[r²SCAN+rVV10] CuSiO3 [Pmma], Mg substituting for Si, 25% Mg (remark: not the ground state): lattice parameter a = 8.133 Å, b-axis length = 2.872 Å, c = 4.659 Å, average distance from the dopant site to its 4 nearest neighbors = 1.882 Å, relative change in volume per atom = -2.864 %
[HISS] (110)-oriented Mn₂AlSi surface [P4/mmm, No. 123], 4.1 Å film: calculated E_gap = 0.00 eV
[r2SCAN] HfTi₃Mo₄C₈ [P-1, No. 2]: lattice parameter a = 5.336 Å, b-axis length = 5.387 Å, c = 6.167 Å
[r2SCAN] Cs2NaErF6 [I4/mmm], Rb substituting for Cs, 1 in 6 (remark: not the ground state; doubtful: the cell isn't fully relaxed): net spin magnetisation per cell = 9 Bohr magnetons, largest atomic spin magnetic moment = 2.963 Bohr magnetons
[r2SCAN] Sn₂TiO₄ [P4₂/mbc, No. 135], Ti-site As (AsTi), 1 in 4: lattice parameter a = 8.515 Å, c = 5.947 Å, average distance from the dopant site to its 6 nearest neighbors = 1.928 Å, relative change in volume per atom = -0.027 %
[HSE12s] Rh3CuGa4 [C2/m], Ir substituting for Rh (12-fold site), 1 in 12: average DOS within approximately ±0.4 eV of the Fermi level = 0.201 states/eV per atom
[HSE06+D3(BJ)] NbBr₂I₂ [Immm, No. 71], Br-site Se (SeBr), 1 in 12: calculated max. energy gap near E_F = 1.541 eV, calculated energy gap between occupied and unoccupied states = 1.541 eV, net spin magnetisation per cell = 1 Bohr magnetons, largest atomic spin magnetic moment = 0.660 Bohr magnetons
[LAK] WS3 [P6/mmm] (remark: doubtful: it includes the strain energy of another functional's geometry): heat of formation = -0.07 eV atom⁻¹
[HSE06] Sr2PtIn6 [P-3m1], (10-10) surface, 11.4 Å film (remark: doubtful): average DOS within approximately ±0.2 eV of the Fermi level = 0.385 states/eV per atom
[HSEsol] (10-10)-oriented rhombohedral Ni₃Se₂ surface, 5.1 Å film: average DOS within approximately ±0.2 eV of the Fermi level = 0.242 states/eV per atom
[PBEsol+DMFT] MnGaGe [P4/nmm, No. 129]: highest long-lived on-site d-electron moment in the paramagnetic (PM) phase = 2.474 Bohr magnetons, maximum short-time (τ = 0) d-shell moment = 2.945 Bohr magnetons
[r²SCAN+D3(BJ)] CuAsF₅ [C2/c, No. 15], F-site S (SF) (next to 1 As), 1 in 20 (remark: not the ground state): lattice parameter a = 6.991 Å, b-axis length = 7.768 Å, c = 7.160 Å, mean separation between the doped site and its nearest neighbour (NN) = 2.253 Å, relative change in volume per atom = 3.186 %